r2SCAN ΔSCF on r2SCAN+rVV10 geometries predicts that a Nb atom (bonded to 5 O, and to O of the surface) of intact adsorbed Nb(OEt)5 on hydroxylated α-Al2O3(0001), with 15.3 bridging OH per nm² (coverage 0.73 per nm²) (remark: not checked against measurements; less sure, as electrons probably drifted into a level that the hole pulls down; less sure for a transition metal in a compound) has a core-level Nb 3d5/2 binding-energy shift (relative to Nb bonded to 5 O in gaseous Nb(OEt)5) of -0.63 eV and a final-state (screening) part of the Nb 3d5/2 shift (relative to Nb bonded to 5 O in gaseous Nb(OEt)5) of -0.97 eV. r2SCAN on r2SCAN+rVV10 geometries predicts that a C atom (bonded to 3 C and Ru) of intact adsorbed Ru(EtCp)2 on pristine copper (100) substrate (adsorption density 0.99 nm⁻²) (remark: partly dissociated, with a bond stretched by over 18%) has a net Bader charge of the carbon atom in the ground state of -0.14 e, a Bader charge on C in the core-hole state, including the charge of the hole of -1.19 e and a Bader electrons gained by the adsorbate upon core-hole creation (overestimates the charge transfer) of 0.86.